Computed values

In3Ga3Se4Te2, 2D form | PBEsol (remark: doubtful) | IP 5.38 eV
La3RhSe2 (I4/mmm) | PBEsol | E_form -1.50 eV per atom
VSn2PtSe8 (P3m1), +0.8% uniaxial strain along [0001] | rVV10 | unit-cell parameter a 3.816 Å | unit cell dimension c 23.23 Å | crystal density 6.321 g cm⁻³ | nearest-neighbor distance averaged over all atoms 2.667 Å | minimum first-shell distance around V 2.588 Å | longest V bond length in the first coordination shell 2.614 Å
In2ScBN4 (R3m) | r2SCAN | calculated E_g 1.00 eV